Simulation summary

orthorhombic Bi₂Cu₂O₅ (space group Pna2₁) by r2SCAN+rVV10 => net magnetic moment 0.00 μB per atom
InMoO3 (space group P-1) by r2SCAN => net magnetic moment 0.00 μB per atom
orthorhombic CS₅SrZr₃ (space group Pnma) by r2SCAN => net magnetic moment 0.00 μB per atom
monoclinic Cu₂Ge₃O₈ (space group C2/m) by r2SCAN+U => net magnetic moment 0.00 μB per atom
KSr5Ti4TaVN12 (space group P4mm) by r2SCAN => net magnetic moment 0.00 μB per atom
orthorhombic FK₃O₈Ta₂Tc (space group Cmcm) by r2SCAN => net magnetic moment 0.00 μB per atom
BaSb2Te4 (space group I-42d) by HSEsol => net magnetic moment 0.00 μB per atom
rhombohedral C₅HfMo₄ (space group R3̄m) by r2SCAN => net magnetic moment 0.00 μB per atom
monoclinic CoGa₆O (space group P2) by r2SCAN => net magnetic moment 0.00 μB per atom
hexagonal CuLaSi (space group P6̄m2) by r2SCAN => net magnetic moment 0.00 μB per atom
Ru3Ir (space group P63/mmc) by r2SCAN => net magnetic moment 0.00 μB per atom
tetragonal K₂O₄Pt (space group I4/mmm) by r2SCAN => net magnetic moment 0.00 μB per atom